Within PBE, MnP-type iron arsenide ((010)-plane biaxial strain: +2.4%, cell clamped out of plane) is found to have a net magnetization of 0.00 μB/atom.
Heusler MnNi2Sb [Fm-3m, cubic] was studied in r2SCAN, where its net magnetization equals 1.07 μB/atom. As measured, it has a saturation moment per atom of 0.88 μB (L21, spontaneous magnetisation at 4.2 or 5 K).
FeCo2Pd [P4mm] (+2.4% biaxial strain in the (110) plane) was studied in PBE, where its net magnetization equals 1.62 μB/atom.
Within PBEsol, CsCl-type CoFe (biaxial ε_∥ = -3%, (001) plane) is found to have a net magnetization of 2.18 μB/atom. In the lab, unstrained CoFe (Pm-3m) shows a saturation moment per atom of 2.4 μB (nearly complete atomic order).
Within HSE03, SbFeO2F2 [C2/c] (at 6 GPa) is found to have a net magnetization of 0.00 μB/atom.
Within r2SCAN, rhombohedral ScV2SbO6 [R3, rhombohedral] is found to have a net magnetization of 0.00 μB/atom.
Within revPBE, tetragonal TiTaO4 [I-4m2, tetragonal] (-1% axial strain in the [100] direction) is found to have a net magnetization of 0.13 μB/atom.
tetragonal Pb2TiRuO6 [I4/m, tetragonal] (-1.6% axial strain in the [001] direction) was studied in r2SCAN, where its net magnetization equals 0.20 μB/atom.
Within PBE, rhombohedral RhCo4Ni2 [R3m, rhombohedral] is found to have a net magnetization of 1.25 μB/atom.
tetragonal manganese(II) telluride (MnTe) [I-4m2, tetragonal] was studied in r2SCAN, where its net magnetization equals 0.00 μB/atom.
tetragonal TiPt2Pd [P4mm, tetragonal] (lattice parameters set to TiCo2Pd values) was studied in PBEsol (remark: doubtful), where its net magnetization equals 0.02 μB/atom.
Within PBE+U, monoclinic ScBiFe2O6 [C2/m, monoclinic] is found to have a net magnetization of 0.95 μB/atom.